DFT results

- ordered NbAs0.4P0.6 [P-6m2, no. 187]: r²SCAN (remark: doubtful) resistivity from phonons at 300 K (in the basal plane) 38.05 μΩ cm, resistivity from phonons at 300 K (along c) 16.97 μΩ cm, electron-phonon coupling constant λ 0.090, electrons' mean free path at 300 K 18.78 nm
- ScRhCu2 [I4/mmm, no. 139]: r²SCAN resistivity from phonons at 300 K (in the basal plane) 12.58 μΩ cm, resistivity from phonons at 300 K (along c) 10.72 μΩ cm, electron-phonon coupling constant λ 0.164, electrons' mean free path at 300 K 18.45 nm
- SrAuPdSi2 [I-4m2, no. 119]: r²SCAN resistivity from phonons at 300 K (in the basal plane) 25.50 μΩ cm, resistivity from phonons at 300 K (along c) 15.36 μΩ cm, electron-phonon coupling constant λ 0.505, electrons' mean free path at 300 K 6.611 nm
- TiW3CN3 [P-6m2, no. 187]: r²SCAN resistivity from phonons at 300 K (in the basal plane) 20.18 μΩ cm, resistivity from phonons at 300 K (along c) 13.93 μΩ cm, electron-phonon coupling constant λ 0.230, electrons' mean free path at 300 K 10.84 nm
- Hf2ZrC2N [I4mm, no. 107]: r²SCAN resistivity from phonons at 300 K (in the basal plane) 14.01 μΩ cm, resistivity from phonons at 300 K (along c) 14.31 μΩ cm, electron-phonon coupling constant λ 0.407, electrons' mean free path at 300 K 10.72 nm
- lutetium monoxide (LuO) [P63/mmc, no. 194]: PBEsol resistivity from phonons at 300 K (in the basal plane) 40.13 μΩ cm, resistivity from phonons at 300 K (along c) 13.16 μΩ cm, electron-phonon coupling constant λ 0.498, electrons' mean free path at 300 K 5.598 nm
- LaZn3Al [I4mm, no. 107]: r²SCAN resistivity from phonons at 300 K (in the basal plane) 18.43 μΩ cm, resistivity from phonons at 300 K (along c) 18.61 μΩ cm, electron-phonon coupling constant λ 0.422, electrons' mean free path at 300 K 7.810 nm
- SrRh2B2N [I4/mmm, no. 139]: r²SCAN resistivity from phonons at 300 K (in the basal plane) 10.41 μΩ cm, resistivity from phonons at 300 K (along c) 64.84 μΩ cm, electron-phonon coupling constant λ 0.337, electrons' mean free path at 300 K 12.99 nm
- Ta2ZrV2N5 [P3m1, no. 156]: r²SCAN resistivity from phonons at 300 K (in the basal plane) 23.07 μΩ cm, resistivity from phonons at 300 K (along c) 200.2 μΩ cm, electron-phonon coupling constant λ 0.314, electrons' mean free path at 300 K 13.68 nm
- Ru2Cu [R32, no. 155]: PBEsol resistivity from phonons at 300 K (in the basal plane) 80.27 μΩ cm, resistivity from phonons at 300 K (along c) 97.99 μΩ cm, electron-phonon coupling constant λ 0.769, electrons' mean free path at 300 K 1.693 nm
- ZrTiC [P-62m]: PBEsol resistivity from phonons at 300 K (in the basal plane) 97.09 μΩ cm, resistivity from phonons at 300 K (along c) 38.90 μΩ cm, electron-phonon coupling constant λ 0.465, electrons' mean free path at 300 K 3.031 nm
- Nb4AuC2S [P-6m2, no. 187]: r²SCAN resistivity from phonons at 300 K (in the basal plane) 38.92 μΩ cm, resistivity from phonons at 300 K (along c) 76.08 μΩ cm, electron-phonon coupling constant λ 0.538, electrons' mean free path at 300 K 4.108 nm
- W2TiB2 [P4/mbm]: r²SCAN resistivity from phonons at 300 K (in the basal plane) 16.19 μΩ cm, resistivity from phonons at 300 K (along c) 11.45 μΩ cm, electron-phonon coupling constant λ 0.178, electrons' mean free path at 300 K 16.12 nm
- SrPd2Ga [R-3m]: r²SCAN resistivity from phonons at 300 K (in the basal plane) 8.566 μΩ cm, resistivity from phonons at 300 K (along c) 54.07 μΩ cm, electron-phonon coupling constant λ 0.383, electrons' mean free path at 300 K 9.983 nm
- Sc2InN [P63/mmc]: r²SCAN resistivity from phonons at 300 K (in the basal plane) 16.06 μΩ cm, resistivity from phonons at 300 K (along c) 79.25 μΩ cm, electron-phonon coupling constant λ 0.340, electrons' mean free path at 300 K 6.532 nm
- MgRuAs [P4/nmm]: r²SCAN resistivity from phonons at 300 K (in the basal plane) 63.99 μΩ cm, resistivity from phonons at 300 K (along c) 231.3 μΩ cm, electron-phonon coupling constant λ 1.215, electrons' mean free path at 300 K 2.057 nm